When the reaction O-SbI2* + H2O → O-SbI(OH)* + HI (co-reactant's ligand exchange; following O-H* + SbI3 → O-SbI2* + HI; the grafted Sb is bonded to one O of the surface) on SiO2(101) surface (α-cristobalite) bearing 4.9 OH/nm² as single silanols (1.63 nm² supercell) is calculated with r²SCAN+rVV10 (remark: not checked against measurements), the adsorption energy before reaction (negative if bound) is -0.74 eV, the reaction energy (from the separated reactants to the separated products) is 0.60 eV, the reaction energy (from the separated reactants to the adsorbed products, before desorption) is 0.31 eV and the desorption energy of the gaseous product is 0.30 eV.
We ran RPBE//r²SCAN+rVV10 on the etch step (*Ge)GeBr3 + Br2(g) → *GeBr + GeBr4(g) (Br2 breaking the last Ge-Ge back bond; once the site has reacted with 2 HBr) on Ge(111), with one H on each top Ge atom (1.25 nm² cell) (remark: not checked against measurements) and found that its adsorption energy before reaction (negative if bound) is 0.12 eV and its reaction energy (from the separated reactants to the separated products) is -2.17 eV.
When the etch step (*Si)(*SiH)Si(OH)2 + H2O(g) → (*Si)Si(OH)3 + *SiH2 (H2O breaking the Si-Si chain bond; once the site has reacted with 1 H2O) on Si(110) with a single hydrogen atom chemisorbed on each first-layer silicon atom (cell area 1.25 nm²) is calculated with rev-vdW-DF2//r²SCAN+rVV10 (remark: not checked against measurements), the adsorption energy before reaction (negative if bound) is -0.47 eV and the reaction energy (from the separated reactants to the product) is -0.21 eV.